Calculated properties

Crystal & Symmetry & Functional & Result \\
\hline
ordered Ta₀.₅Nb₀.₅O₂ & I4₁/a, No. 88 & an optimally tuned hybrid with spin-orbit coupling & theoretical band gap 1.17 eV \\
Ru₁₆AuSi₁₅ (ruthenium gold silicide) & Fm3̄m, No. 225 & DFT-r2SCAN & density 9.22 g/cm³; energy above competing phases 60 meV/atom; cohesive energy 6.00 eV/atom; states at Fermi level 0.22 per eV per atom \\
Mg₃Nb₂O₈ (magnesium niobium oxide) & C2/c, No. 15 & DFT-r2SCAN & density 4.48 g/cm³; energy above competing phases 6 meV/atom; cohesive energy 6.12 eV/atom \\
Hf₃Bi₂Sb (hafnium bismuth antimonide) & Cmcm, No. 63 & r2SCAN+rVV10 & density 12.57 g/cm³; energy above competing phases -13 meV/atom; cohesive energy 5.08 eV/atom; states at Fermi level 0.45 per eV per atom \\